First-principles data

HISS+SOC gives GaAuTe₂ [I4̄2d, tetragonal] a theoretical widest DOS gap near the Fermi level E_F of 0.305 eV and a theoretical energy of the lowest unoccupied state relative to the highest occupied state of 0.305 eV.